Simulation summary

Task: estimate the r²SCAN result for the tetragonal Ba3Cd2O5P2Sc2(101) surface (space group I4/mmm).
Answer: surface energy σ 0.91 J m-2

Task: estimate the r²SCAN result for the tetragonal ordered Ta0.5Nb0.5O2(211) surface (space group I41md).
Answer: surface energy σ 1.32 J m-2

Q: What does r²SCAN give for the tetragonal Al4Fe3Rh(104) surface (space group P4/mmm)?
A: The surface energy σ is 2.11 J m-2.

Q: What does r²SCAN give for the (10-11) surface of Co5Si3 (space group P63/mcm)?
A: The surface energy σ is 1.93 J m-2.

Q: What does r2SCAN+U give for the monoclinic F6FeMo(010) surface (space group P2/c)?
A: The surface energy σ is 0.71 J m-2.

Q: What does r2SCAN+rVV10 give for the tetragonal OTe2V2Zn(116) surface (space group I-4m2)?
A: The surface energy σ is 0.68 J m-2.

Q: What does r²SCAN give for the (011) surface of Co2SiB (space group P21)?
A: The surface energy σ is 2.12 J m-2.

Task: estimate the r²SCAN result for the hexagonal Mn3SiTiZr(11-20) surface (space group P63mc).
Answer: surface energy σ 1.99 J m-2

Q: What does r2SCAN+rVV10 give for the chalcopyrite GeSb2Zn(110) surface?
A: The surface energy σ is 0.71 J m-2.

Task: estimate the r²SCAN result for the rhombohedral CrF6In(10-14) surface (space group R-3).
Answer: surface energy σ 1.06 J m-2

Q: What does r²SCAN give for the (10-1) surface of Ca3YAlTi3O12 (space group Pc)?
A: The surface energy σ is 1.43 J m-2.

Q: What does r²SCAN give for the Ni2In-type F2Sr(0001) surface (remark: perhaps lowered by a distortion)?
A: The surface energy σ is 0.43 J m-2.
In the lab, F2Sr (fluorite, Fm-3m) shows a surface energy of 0.26 J/m² (controlled cleavage).